crystal; space group; system; theory; remark; result
AgSrP; P6_3/mmc, #194; -; hybrid DFT (HSE06); -; "calculated largest energy gap near the Fermi level 0.902 eV; calculated energy separation between the highest filled and lowest empty states 0.902 eV"
Sr2Ba5; R-3m, #166; -; r²SCAN+D4; -; calculated band gap 0.00 eV
Ga4P3Sb; Amm2; -; DFT (PBEsol); -; calculated energy separation between the highest filled and lowest empty states 0.053 eV
TiWHf2O8; Imm2, #44; (100) surface plane, 10.0 Å thick film; BLYP; doubtful: it includes the strain energy of another functional's geometry; surface energy γ 0.88 J/m2